Calculated properties

Calculations on InGaNSb (R3m) with r2SCAN (remark: doubtful: it includes the strain energy of another functional's geometry) yield an E$_{f}$ of 0.0 eV/atom. Calculations on Ba3ZrHf2O9 (P-3m1) with MACE-MPA-0 (machine-learned potential) (remark: without LO-TO splitting) yield an ω$_{max}$(Γ) of 746 cm^-1. With HSE06@PBE, we obtain for SnSiO$_{4}$ (Pc) (-1% biaxial strain in the (001) plane) a calculated band gap of 4.5 eV. With LDA, we obtain for MgZnO2 (P3m1) (+3% biaxial strain in the (0001) plane, other dimensions held) a m$_{h}$* (harmonic average over directions) of 1.056 m₀, an E(ε) − E(0) of 20.11 meV atom⁻¹ and an avg. in-plane stress (+ = tension) of 9.074 GPa. Calculations on SnSiC$_{2}$ (P$\bar{4}$m2) with LDA yield an atomic volume of 13 Å^3/atom. Calculations on MnCoSb$_{4}$ (P2/m) (-1% uniaxial strain along [100]) with PBEsol yield a lattice constant a of 5.625 angstrom, a b lattice parameter of 3.324 angstrom, a unit cell dimension c of 6.482 angstrom, a theoretical density of 8.233 g/cc, a mean distance to the closest neighbouring atom of 2.530 angstrom and a minimum first-shell coordination distance d$_{min}$ of Mn of 2.581 angstrom. With LDA, we obtain for WNb$_{2}$ (P$\bar{3}$m1) (+1% biaxial strain in the (0001) plane) (remark: doubtful) an average v$_{F}$ of 4.832 10⁵ m/s. Calculations on hexagonal cesium magnesium chloride (-1.5% biaxial strain in the (0001) plane) with PBE (remark: without LO-TO splitting) yield an ω$_{max}$(Γ) of 364 cm^-1. In experiments on In (distorted cubic close-packed, I4/mmm), the density is 7.29 g/cm³ (298 K). With PBE, we obtain for indium (Im$\bar{3}$m) a theoretical density of 6.883 g/cc, a mean distance to the closest neighbouring atom of 3.301 angstrom, a lattice constant a of 3.812 angstrom and a d$_{min}$(In–any atom) of 3.301 angstrom. Calculations on InFeO$_{3}$ (R3c) (spins ferromagnetic) with PBE+U yield a maximum site-projected spin moment of 4.178 Bohr magnetons. With PBE, we obtain for Cd$_{3}$Hg$_{3}$S$_{4}$Se$_{2}$ (P3m1) an E$_{f}$ of -0.4 eV/atom. Calculations on titanium nitride (on the lattice of HfN) with LDA yield a mean distance to the closest neighbouring atom of 2.232 angstrom and a mean distance d$_{avg}$ of the 6 nearest atoms from the Ti site of 2.232 angstrom. In the lab, unstrained BiCu3S3 (wittichenite, P212121) shows a band gap of 1.2 eV. Calculations on BiCu$_{3}$S$_{3}$ (R$\bar{3}$) (-1.6% biaxial strain in the (0001) plane) with PBE+D3 yield a calculated band gap of 0.8 eV. Calculations on Ti$_{4}$Si$_{3}$Ge (Pmmm) (+2% biaxial strain in the (010) plane) with PBEsol yield a lattice constant a of 3.701 angstrom, a b lattice parameter of 4.100 angstrom, a unit cell dimension c of 15.48 angstrom, a theoretical density of 4.925 g/cc, a mean distance to the closest neighbouring atom of 2.668 angstrom and a minimum first-shell coordination distance d$_{min}$ of Si of 2.649 angstrom. Calculations on 18R-zinc sulfide (+0.5% biaxial strain in the (0001) plane) with PBE yield a (0001) out-of-plane strain of -0.299 %. Calculations on HfTaPd$_{2}$Si$_{4}$ (Pm) (-1% biaxial strain in the (100) plane) with LDA yield a DOS within ~0.2 eV of E$_{F}$ of 0.334 states/eV per atom. Calculations on CdFeOS (R3m) (-0.5% uniaxial strain along [0001]) with PET-OMat-S (machine-learned potential) (remark: doubtful: it relaxed to a cell whose proportions differ from the given one's by over 8%) yield an atomic volume of 15 Å^3/atom. Calculations on Ag$_{3}$In$_{4}$ (I4/mmm) with WC (remark: doubtful: it includes the strain energy of another functional's geometry) yield an E$_{f}$ of 0.0 eV/atom. Calculations on VCrO3 (R32) with PBE (remark: not the ground state) yield a net spin moment of 0.0 μB/atom. Calculations on La$_{5}$N$_{4}$As (C2/m) with PBE+D3 yield an atomic volume of 21 Å^3/atom. Calculations on SrPbZr$_{2}$O$_{6}$ (Pmm2) with PBE0@PBE yield a calculated minimum direct band gap of 5.617 eV. Calculations on Ga2CO (P-6m2) with PBE yield a theoretical density of 5.771 g/cc, a mean distance to the closest neighbouring atom of 2.037 angstrom, a lattice constant a of 3.528 angstrom, a unit cell dimension c of 4.470 angstrom and a mean distance d$_{avg}$ of the 5 nearest atoms from the Ga site of 2.116 angstrom. With PET-OMAD-S (machine-learned potential), we obtain for GeSSe (Cc) a lowest optical phonon frequency at Γ (imaginary shown as negative) of 62.07 cm^-1. Calculations on SnSi$_{5}$C$_{6}$ (P3m1) with GW (G₀W₀@PBEsol) yield a calculated minimum direct band gap of 3.249 eV.